First-principles data

According to LDA, β-V2N (P-31m) has a volume of 9.9 Å3/atom.
At the r²SCAN level, YPt2Ge (P63/mmc) shows a volume of 18.6 Å3/atom.
At the r²SCAN level, HfNb2N (P4/nmm) shows a volume of 15.1 Å3/atom.
At the PET-OMat-S (machine-learned potential) level, AlGaS2Te (Pmm2) ((2+2) SL) shows a volume of 26.6 Å3/atom.
According to SG4, CuAgAs2S2 (Pmc21) ((1+1) SL) has a volume of 20.6 Å3/atom.
According to PBEsol, ScTi3P2 (I4mm) has a volume of 15.1 Å3/atom.
According to PBEsol, Cs2MoI6 (P-3m1) has a volume of 40.0 Å3/atom.
At the PBEsol level, HfNb2 (Cmcm) shows a volume of 18.8 Å3/atom.
According to r²SCAN, CuCNSe (P63mc) has a volume of 19.6 Å3/atom.
According to r²SCAN, CdHgS2 (R3m) has a volume of 25.8 Å3/atom.
According to PBEsol0, Sr6SnSiO2 (P4/mmm) ((2+2) SL) has a volume of 25.6 Å3/atom.
At the PBEsol level, NbAsP (Cm) shows a volume of 16.7 Å3/atom.